According to r2SCAN, LaPtGe2 (Immm) has a unscreened plasma energy of free electrons of 3.28 eV, a least unscreened plasma energy over polarisations of 2.37 eV, a lowest plasmon of 15.23 eV, a sunlight absorbed by an opaque piece of 49 %, a daylight through a 10 nm film of 26 % and a width of hyperbolic range of 0.00 eV.
According to r2SCAN, Au5AgCu4 (#123) has a unscreened plasma energy of free electrons of 8.46 eV, a least unscreened plasma energy over polarisations of 7.75 eV, a plasmonic quality −ε1/ε2 at 633 nm of 1.6, a sunlight absorbed by an opaque piece of 21 %, a daylight through a 10 nm film of 44 % and a width of hyperbolic range of 0.00 eV.
According to r2SCAN, AlGa2 (#12) has a unscreened plasma energy of free electrons of 10.77 eV, a lowest plasmon of 14.43 eV, a plasmonic quality −ε1/ε2 at 633 nm of 1.4, a sunlight absorbed by an opaque piece of 13 %, a daylight through a 10 nm film of 7 % and a width of hyperbolic range of 0.00 eV.
According to r2SCAN, PtRh2Mg3 (#123) has a unscreened plasma energy of free electrons of 6.02 eV, a least unscreened plasma energy over polarisations of 5.50 eV, a lowest plasmon of 15.31 eV, a plasmonic quality −ε1/ε2 at 633 nm of 0.65, a sunlight absorbed by an opaque piece of 30 % and a daylight through a 10 nm film of 31 %.
At the r2SCAN level, HfScCa2As4 (#10) shows a unscreened plasma energy of free electrons of 3.02 eV, a least unscreened plasma energy over polarisations of 2.32 eV, a lowest plasmon of 16.49 eV, a sunlight absorbed by an opaque piece of 61 %, a daylight through a 10 nm film of 40 % and a width of hyperbolic range of 0.00 eV.
At the r2SCAN level, Al4Ga2Zn5 (#12) shows a unscreened plasma energy of free electrons of 6.60 eV, a least unscreened plasma energy over polarisations of 5.61 eV, a lowest plasmon of 13.69 eV, a plasmonic quality −ε1/ε2 at 633 nm of 1.2, a sunlight absorbed by an opaque piece of 17 % and a daylight through a 10 nm film of 10 %.
According to r2SCAN, ZnAgBa2 (#38) has a unscreened plasma energy of free electrons of 3.17 eV, a least unscreened plasma energy over polarisations of 2.47 eV, a lowest plasmon of 7.48 eV, a plasmonic quality −ε1/ε2 at 633 nm of 1.0, a sunlight absorbed by an opaque piece of 37 % and a daylight through a 10 nm film of 51 %.
According to r2SCAN, Ca2Rh2Zn3Ga (Cm) has a unscreened plasma energy of free electrons of 3.70 eV, a least unscreened plasma energy over polarisations of 2.77 eV, a lowest plasmon of 12.53 eV, a plasmonic quality −ε1/ε2 at 633 nm of 0.42, a sunlight absorbed by an opaque piece of 37 % and a daylight through a 10 nm film of 28 %.
At the r2SCAN level, IrYSi2 (#71) shows a unscreened plasma energy of free electrons of 3.38 eV, a least unscreened plasma energy over polarisations of 2.57 eV, a lowest plasmon of 18.89 eV, a sunlight absorbed by an opaque piece of 51 %, a daylight through a 10 nm film of 32 % and a width of hyperbolic range of 0.00 eV.
According to r2SCAN, ZnLi2Ge (#194) has a unscreened plasma energy of free electrons of 2.72 eV, a least unscreened plasma energy over polarisations of 1.60 eV, a lowest plasmon of 0.85 eV, a width of clear window above plasmon of 0.00 eV, a sunlight absorbed by an opaque piece of 61 % and a daylight through a 10 nm film of 30 %.
According to r2SCAN, PdMg11Y (#12) has a unscreened plasma energy of free electrons of 4.61 eV, a least unscreened plasma energy over polarisations of 4.45 eV, a lowest plasmon of 11.02 eV, a plasmonic quality −ε1/ε2 at 633 nm of 0.68, a sunlight absorbed by an opaque piece of 25 % and a daylight through a 10 nm film of 20 %.
According to r2SCAN, La3Pt4Cu2 (C2/m) has a unscreened plasma energy of free electrons of 3.27 eV, a least unscreened plasma energy over polarisations of 2.42 eV, a lowest plasmon of 11.27 eV, a sunlight absorbed by an opaque piece of 48 %, a daylight through a 10 nm film of 22 % and a width of hyperbolic range of 0.00 eV.
According to r2SCAN, Cu5Sc (#191) has a unscreened plasma energy of free electrons of 5.75 eV, a least unscreened plasma energy over polarisations of 4.61 eV, a lowest plasmon of 11.10 eV, a plasmonic quality −ε1/ε2 at 633 nm of 0.47, a sunlight absorbed by an opaque piece of 30 % and a daylight through a 10 nm film of 33 %.
At the r2SCAN level, La2Cu3SnGe4 (P-4m2) shows a unscreened plasma energy of free electrons of 3.29 eV, a least unscreened plasma energy over polarisations of 1.41 eV, a lowest plasmon of 14.16 eV, a plasmonic quality −ε1/ε2 at 633 nm of 0.09, a sunlight absorbed by an opaque piece of 39 % and a daylight through a 10 nm film of 20 %.
According to r2SCAN, Sn6CaSr (#123) has a unscreened plasma energy of free electrons of 4.85 eV, a lowest plasmon of 13.03 eV, a plasmonic quality −ε1/ε2 at 633 nm of 1.6, a sunlight absorbed by an opaque piece of 17 %, a daylight through a 10 nm film of 19 % and a width of hyperbolic range of 0.00 eV.
According to r2SCAN, Pd3Te2 (#155) has a unscreened plasma energy of free electrons of 3.73 eV, a lowest plasmon of 15.58 eV, a plasmonic quality −ε1/ε2 at 633 nm of 0.25, a sunlight absorbed by an opaque piece of 41 %, a daylight through a 10 nm film of 29 % and a width of hyperbolic range of 0.00 eV.
According to r2SCAN, InPd6Ba2Ge (#12) has a unscreened plasma energy of free electrons of 3.01 eV, a least unscreened plasma energy over polarisations of 2.61 eV, a lowest plasmon of 10.17 eV, a sunlight absorbed by an opaque piece of 47 %, a daylight through a 10 nm film of 25 % and a width of hyperbolic range of 0.00 eV.
At the r2SCAN level, AuMgSb (#216) shows a unscreened plasma energy of free electrons of 2.52 eV, a lowest plasmon of 13.15 eV, a sunlight absorbed by an opaque piece of 56 %, a daylight through a 10 nm film of 27 % and a mean interband ε2 from 800 to 2500 nm of 14.
At the r2SCAN level, SnV8Ta3 (#156) shows a unscreened plasma energy of free electrons of 2.47 eV, a least unscreened plasma energy over polarisations of 1.51 eV, a lowest plasmon of 19.84 eV, a sunlight absorbed by an opaque piece of 38 %, a daylight through a 10 nm film of 16 % and a width of hyperbolic range of 0.00 eV.
According to r2SCAN, Mo4W3V4 (#139) has a unscreened plasma energy of free electrons of 6.34 eV, a least unscreened plasma energy over polarisations of 5.61 eV, a lowest plasmon of 11.85 eV, a plasmonic quality −ε1/ε2 at 633 nm of 0.07, a sunlight absorbed by an opaque piece of 35 % and a daylight through a 10 nm film of 17 %.
According to r2SCAN, Pd12NbMg3 (#123) has a unscreened plasma energy of free electrons of 3.71 eV, a least unscreened plasma energy over polarisations of 3.09 eV, a lowest plasmon of 8.13 eV, a plasmonic quality −ε1/ε2 at 633 nm of 0.29, a sunlight absorbed by an opaque piece of 37 % and a daylight through a 10 nm film of 19 %.
According to r2SCAN, Ag6Zn4Al (Cmcm) has a unscreened plasma energy of free electrons of 7.48 eV, a least unscreened plasma energy over polarisations of 6.34 eV, a plasmonic quality −ε1/ε2 at 633 nm of 1.4, a sunlight absorbed by an opaque piece of 21 %, a daylight through a 10 nm film of 25 % and a width of hyperbolic range of 0.00 eV.
At the r2SCAN level, IrRh2Mn (#139) shows a unscreened plasma energy of free electrons of 4.51 eV, a least unscreened plasma energy over polarisations of 2.32 eV, a plasmonic quality −ε1/ε2 at 633 nm of 0.23, a sunlight absorbed by an opaque piece of 29 %, a daylight through a 10 nm film of 9 % and a width of hyperbolic range of 0.00 eV.
According to r2SCAN, Rh4Ba3Ge16 (#139) has a unscreened plasma energy of free electrons of 3.10 eV, a least unscreened plasma energy over polarisations of 2.52 eV, a sunlight absorbed by an opaque piece of 43 %, a daylight through a 10 nm film of 22 % and a mean interband ε2 from 800 to 2500 nm of 36.
According to r2SCAN, Ni4ScB (#191) has a unscreened plasma energy of free electrons of 3.86 eV, a least unscreened plasma energy over polarisations of 2.98 eV, a lowest plasmon of 14.50 eV, a plasmonic quality −ε1/ε2 at 633 nm of 0.33, a sunlight absorbed by an opaque piece of 35 % and a daylight through a 10 nm film of 20 %.
At the r2SCAN level, Ga3La4 (#166) shows a unscreened plasma energy of free electrons of 2.54 eV, a least unscreened plasma energy over polarisations of 2.43 eV, a lowest plasmon of 11.72 eV, a plasmonic quality −ε1/ε2 at 633 nm of 0.17, a sunlight absorbed by an opaque piece of 40 % and a daylight through a 10 nm film of 23 %.
At the r2SCAN level, CaMgCu10 (Pmmm) shows a unscreened plasma energy of free electrons of 5.95 eV, a least unscreened plasma energy over polarisations of 5.20 eV, a lowest plasmon of 7.84 eV, a plasmonic quality −ε1/ε2 at 633 nm of 1.2, a sunlight absorbed by an opaque piece of 25 % and a daylight through a 10 nm film of 37 %.
According to r2SCAN, Ir6Mn2B (#225) has a unscreened plasma energy of free electrons of 3.98 eV, a plasmonic quality −ε1/ε2 at 633 nm of 0.13, a sunlight absorbed by an opaque piece of 34 %, a daylight through a 10 nm film of 19 % and a mean interband ε2 from 800 to 2500 nm of 62.
According to r2SCAN+rVV10, Ag4SbSe4 (C2/m) has a unscreened plasma energy of free electrons of 2.82 eV, a least unscreened plasma energy over polarisations of 1.57 eV, a lowest plasmon of 14.47 eV, a sunlight absorbed by an opaque piece of 59 %, a daylight through a 10 nm film of 32 % and a width of hyperbolic range of 0.39 eV.
At the r2SCAN level, AlPt2La (#62) shows a unscreened plasma energy of free electrons of 3.26 eV, a least unscreened plasma energy over polarisations of 2.95 eV, a lowest plasmon of 12.27 eV, a sunlight absorbed by an opaque piece of 43 %, a daylight through a 10 nm film of 23 % and a width of hyperbolic range of 0.00 eV.
According to r2SCAN, Pd2ScSr (#123) has a unscreened plasma energy of free electrons of 4.97 eV, a least unscreened plasma energy over polarisations of 4.89 eV, a lowest plasmon of 10.24 eV, a plasmonic quality −ε1/ε2 at 633 nm of 0.56, a sunlight absorbed by an opaque piece of 40 % and a daylight through a 10 nm film of 42 %.
At the r2SCAN level, ZnIrNi2B (#123) shows a unscreened plasma energy of free electrons of 1.65 eV, a lowest plasmon of 16.69 eV, a plasmonic quality −ε1/ε2 at 633 nm of 0.22, a sunlight absorbed by an opaque piece of 41 %, a daylight through a 10 nm film of 25 % and a width of hyperbolic range of 0.00 eV.